Calculated properties

| compound | space group | case | observed | functional | enthalpy of formation [eV/atom] |
|---|---|---|---|---|---|
| orthorhombic dipotassium peroxide | Cmce | geometry optimized with r2SCAN | formation enthalpy -495.8 kJ/mol, or -1.285 eV/atom (298 K) | RPA | -1.24 |
| orthorhombic cerium monosilicide | Pnma | - | - | r²SCAN+D4 | -0.74 |